First-principles data

In2AsBi (I-42d), (110)-oriented surface, thickness t = 6.9 Å by PBEsol+D3 => electron affinity 4.37 eV
KNa2VO4 (I-42m), (100)-oriented surface, thickness t = 11.5 Å by HSE06 => electron affinity 1.96 eV